First-principles data

Crystal & System & Functional & Remark & Initial-state O 1s binding-energy shift (relative to its element's mean in the defect-free film) [eV] \\
\hline
InGaZnO$_{4}$ with an amorphous structure & O atom (neighbours Ga at 1.83 Å (which has 4 O), Ga at 1.87 Å (4 O), In at 2.17 Å (6 O)), quenched sample no. 7, free of defects & r2SCAN meta-GGA & not checked against measurements; a learned potential made the glass & -0.11 \\